DFT results

r²SCAN predicts that Mo at infinite dilution in HfW7 (#229) has a solution enthalpy ΔH_sol of molybdenum of -0.97 eV, an enthalpy of dissolution per Mo atom at saturation of -0.95 eV and a V(cell with one Mo solute) − V(pristine cell) of -3.4 Å³.